Calculated properties

Compound; Case; Functional; Remark; Result
aqueous cleavage of the Ga-O bond of Ga(OH)2(H2O)-OZn(OH)(H2O)2 (a cluster model of an oxide of In, Ga, Zn or Sn, such as IGZO or ITO) by water; hydrolyzed in pure water, 3 more waters included explicitly; ωB97M-V/SMD//B3LYP-D4; "this method missed its lab check; includes the metal's uptake of water; the metal may hold too few waters; forms with a further bridge, which can be much lower, were left out"; Gibbs free energy of activation for Ga–O bond cleavage at 25 °C relative to the separated reactants 25.8 kJ/mol
the aqueous oxidation of the Ge-H bond of Ge(GeH3)3-H (a cluster model of germanium) by H2O2 with HF; 3 further explicit waters, etchant at 1 mol/L, its parts already together, one-step oxidation; ωB97M-V/SMD//B3LYP-D4; "this method missed its lab check; probably too high, as this functional overestimates saddles with a long O-O bond"; ΔG_TS relative to separated reactants, Ge-O formation, H-O formation, Ge-H scission, O-O scission and H transfer, 25 °C 139.7 kJ/mol
aqueous cleavage of the Sn-O bond of Sn(CH3)2(OH)-OSn(OH)2CH3 (a cluster model of a tin-oxo resist) by acid hydrolysis with H3O⁺; with 3 extra water molecules treated explicitly, 1 mol L⁻¹ etchant, via hydrolysis; LC-ωPBE-D3(BJ)/SMD//B3LYP-D4; "this method missed its lab check; no saddle was found, so a constrained structure stands in for it; includes the metal's uptake of water; the metal may hold too few waters; forms with a further bridge, which can be much lower, were left out"; Gibbs free energy of activation for Sn–O bond cleavage at 25 °C relative to the separated reactants 5.3 kJ/mol
the aqueous oxidation of the Ge-H bond of Ge(GeH3)2(OH)-H (a cluster model of germanium) by HO2⁻; 3 further explicit waters, etchant at 1 mol/L, one-step oxidation; PBE0-D3(BJ)/SMD//B3LYP-D4; this method missed its lab check; ΔG_TS relative to separated reactants, Ge-O formation, H-O formation, Ge-H scission, O-O scission and H transfer, 25 °C 100.5 kJ/mol
aqueous acidic Si–N hydrolysis in a silicon nitride cluster model (ring SiF2NH(SiH2NH), site SiF2-NH, acid H3O⁺); 1 M etchant, +3 explicit H2O, direct reaction, no adduct formed; DLPNO-CCSD(T)/CBS//B3LYP-D4 plus ωB97M-V/SMD solvation; "this method missed its lab check; no saddle was found, so a constrained structure stands in for it"; Gibbs free energy of the transition state (Si–O formation, Si–N cleavage and H transfer) relative to the separated reactants at 25 °C 39.0 kJ/mol
aqueous acid attack by H3O⁺ on cluster-modeled MoO3 (MoO2(OH)-OMoO2OH) with hydrolytic Mo-O bond rupture; microsolvated with 1 extra H2O, 1 mol·L⁻¹ etchant, hydrolysis mechanism; ωB97M-V/SMD//B3LYP-D4; "this method missed its lab check; in ωB97M-V/SMD it lies below a neighboring minimum, so is no barrier from that side; includes the metal's uptake of water; the metal may hold too few waters; with so few waters the separated reactants lie too high, so the etchant seems too reactive; forms with a further bridge, which can be much lower, were left out"; G_rel(TS) referenced to separated reactants, Mo-O bond cleavage plus H transfer, 25 °C 52.8 kJ/mol
Ge(GeH3)(SiH3)2-H + H2O2 reaction (aqueous Ge-H oxidation, cluster model of SiGe); extra explicit H2O: 3, etchant: 1 mol/L, mechanism: one-step oxidation; ωB97M-V/SMD//B3LYP-D4; "this method missed its lab check; probably too high, as this functional overestimates saddles with a long O-O bond"; ΔG_TS relative to separated reactants, Ge-O formation, H-O formation, Ge-H scission, O-O scission and H transfer, 25 °C 159.6 kJ/mol
Zr(OH)3-NHZr(OH)3 + H2O reaction (aq, Zr–N cleavage, cluster model of oxidized Zr nitride surface); hydrolyzed in pure water, 3 more waters included explicitly; ωB97M-V/SMD//B3LYP-D4; "this method missed its lab check; no saddle was found, so a constrained structure stands in for it; includes the metal's uptake of water; the metal may hold too few waters; forms with a further bridge, which can be much lower, were left out"; Gibbs free energy of activation for Zr–N bond cleavage at 25 °C relative to the separated reactants -98.2 kJ/mol